DFT results

With BEEF-vdW, on RPBE's structures, we obtain for a cubic Cu3As(1 1 1) slab (Pm-3m) an E_ads(S) from BEEF-vdW of -1.20 eV.
Calculations on a monoclinic Ru2O5(1 0 0) slab (C2/c) (slab: large) with BEEF-vdW, on RPBE's structures yield an E_ads(S) from BEEF-vdW of -1.38 eV.